{"formula": "α-cristobalite SiO2(101) with 4.9 single silanols per nm²", "case": "O atom (in C5MoO5; bonded to C) of the adsorbed product of the step Mo(CO)6 → Mo(CO)5* + CO, coverage 0.61 per nm²", "xc": "r2SCAN+rVV10", "remark": "the product may have lower forms", "bond distance R(O–C) [angstrom]": 1.15, "vertical position with respect to the top non-H surface atom prior to adsorption [angstrom]": 4.6}